Simulation summary

HgCuZn₆Mn₂Zr₂ (#160), superlattice with 2/2 periodicity | SevenNet-l3i5 (machine-learned potential) | volume: 16 Å³ per atom
HfRuGe (Pnma) | HSE06 | volume: 16 Å³ per atom
AuSF (#12) | HISS+SOC | density of states within about 0.4 eV of the Fermi level: 0.403 states/eV per atom
Ir₃Ru₃V₂ (#166), superlattice with 1/1 periodicity | r²SCAN | formation energy: -0.3 eV per atom
Cs2PtH2 (I4/mmm) | PET-MAD-S 1.6+D3(BJ) (machine-learned potential) | elastic constant C44: 3.14 GPa | highest zone-centre vibration of the computed cell: 1947 cm⁻¹ | Poisson's ratio (Hill average): 0.293
Ir₂Ti₂ZrHf (#44), superlattice with 1/1 periodicity | GAM | volume: 17 Å³ per atom
IrTeF (#156) | HSE06+D3 | volume: 19 Å³ per atom
Cs3Rb3TeSe5 (P31m), 1 + 1 superlattice | HSE06 | median energy of the optical transitions: 6.793 eV
Nb₂LuYO₈ (#5), superlattice with 1/1 periodicity | HSE06 | formation energy: -3.3 eV per atom
SnTeSe (#164), superlattice with 4/4 periodicity | HSE06+D3(BJ) | computed band gap: 0.0 eV
Al₂CoIr₂FeMn₂ (#115) | LDA (VWN) | density of states within about 0.4 eV of the Fermi level: 0.738 states/eV per atom | spin polarisation near the Fermi level: 74.24 % | largest spin moment on one atom: 2.880 μB
PtIr₃Ba₂ (#166) | SevenNet-0 (machine-learned potential) | bulk modulus: 130 GPa
BiCdBaH (#129) | rev-vdW-DF2 | reflectance at 589 nm: 50.40 % | refractive index at 589 nm: 4.786 | extinction coefficient at 589 nm: 2.263 | refractive index at 193 nm: 0.817 | extinction coefficient at 193 nm: 1.587
Al₄PtRh₂ (#166) | LDA | density of states within about 0.4 eV of the Fermi level: 0.281 states/eV per atom
CuNi₃ (#44) | PBEsol | net magnetic moment: 0.4 μB per atom
NbAlCo4 (F-43m), 1 + 1 superlattice | PBEsol | density of states within about 0.4 eV of the Fermi level: 1.240 states/eV per atom
AlPd₂ (#140) | PBEsol | volume: 15 Å³ per atom
AlNi₂Si₂ (#164) | PBEsol | volume: 13 Å³ per atom
CuCo₄Nb (#216) | LDA | net magnetic moment: 0.4 μB per atom
LuGdO₃ (#156), superlattice with 1/1 periodicity | r2SCANh | net magnetic moment: 1.4 μB per atom
InAgSeS (#7), superlattice with 2/2 periodicity | mTASK | density of states within about 0.4 eV of the Fermi level: 0.106 states/eV per atom
NbPd2 (Immm) | MS-PBEl (remark: doubtful: it includes the strain energy of another functional's geometry) | formation energy: -0.5 eV per atom
Al₂Zr₆BC (#225), superlattice with 1/1 periodicity | PET-OMat-S (machine-learned potential) | volume: 19 Å³ per atom
PtPdZrGe₂ (#119) | PET-OMAD-S (machine-learned potential) | formation energy: -0.6 eV per atom